DFT results

r2SCAN meta-GGA gives MnCl2 in #122 a highest magnetic moment on any atom of 4.24 μ_B, a Js of 0.00 T and an energy advantage of parallel spin alignment over the best alternative arrangement of -79 meV per magnetic atom.
r2SCAN+rVV10 predicts that Mn7Cu2Bi6Sb2 in P-3m1 has a highest magnetic moment on any atom of 4.04 μ_B, a Js of 0.83 T, a magnitude of the spin polarisation P at the Fermi energy of 52 % and an energy advantage of parallel spin alignment over the best alternative arrangement of 79 meV per magnetic atom.
GGA-PBE predicts that CsPdF3 in #221 has a highest magnetic moment on any atom of 0.94 μ_B, a Js of 0.00 T and an energy advantage of parallel spin alignment over the best alternative arrangement of -97 meV per magnetic atom.
GGA-PBE gives ZrCr2H in #12 a highest magnetic moment on any atom of 0.56 μ_B, a Js of 0.00 T, a magnitude of the spin polarisation P at the Fermi energy of 0.0 % and an energy advantage of parallel spin alignment over the best alternative arrangement of -2 meV per magnetic atom.